Q: What does r2SCAN give for AlPtTa₃Nb₃ [R3] (+1.5% biaxial strain in the (0001) plane)?
A: The strain normal to the (0001) plane is -1.473 %.